Calculated properties

compound, case, method, remark, shortest interatomic distance from Co [Å]
an extra Co atom in organosilicate glass (SiCOH) with two methyl groups to three Si, "charge 0, mean over cells' lowest sites", r2SCAN meta-GGA, this method missed its lab check; the glass is a bond-switching model, 1.57